{"compound": "Ni(CH3C(O)CHC(CH2)O) adsorbed on Ni(111)", "method": "rev-vdW-DF2", "net Bader charge on the adsorbate [e]": -0.30, "work function change on adsorption (one adsorbate per 0.85 nm²) [eV]": -0.89, "highest harmonic wavenumber of the adsorbate [cm-1]": 3065}
{"compound": "amorphous InGaZnO_x (In/Ga/Zn molar ratio 2/1/1)", "system": "Zn atom (bonded to 4 O; 3.43 Å from the defect) at an O vacancy holding one H (charge -1; as H on metal; the missing O was bonded to 3 In and 1 Zn; nearest metals Zn at 1.8 Å, In at 2.2 Å, In at 2.7 Å, In at 2.8 Å and In at 3.4 Å)", "method": "r²SCAN", "remark": "such values missed their lab check; a learned potential made the glass; it may ionize in a larger cell; metals trap two of the electrons, and in HSE06 such forms are almost never as stable as charge +1", "quadrupole coupling C_Q of ⁶⁷Zn [MHz]": 24.9, "field-gradient asymmetry η": 0.52}
{"compound": "molybdenum silicide MoSi2", "space_group": "I4/mmm", "system": "γ-line for a rigid shift of 1/2[1-11] on the (110) plane, glide-plane interlayer distance 2.25 Å, biaxially stretched by 2% parallel to the slip plane", "method": "RPBE on r²SCAN geometries", "remark": "not checked against measurements", "unstable stacking fault energy (also relaxed sideways) [mJ/m²]": 1831}
{"compound": "a-SiC:H with 42 at.% H (modeled as Si40C44H60)", "system": "reaction Si-H + H2O → Si-OH + H2 of one molecule with one Si-H bond, for a single 1.48 Å bond judged typical, the attacked silicon binding hydrogen at 1.48 Å and three carbon atoms at 1.85, 1.87 and 1.89 Å, the leaving hydrogen binding 1 Si", "method": "r²SCAN+rVV10", "remark": "barely checked against measurements; the glass is a bond-switching model; probably about 0.2 eV too low, to judge by coupled cluster on molecules", "transition-state energy (relative to the free gas and the empty glass) [eV]": 1.89, "activation barrier (from the molecule's lowest state beside the bond) [eV]": 2.24}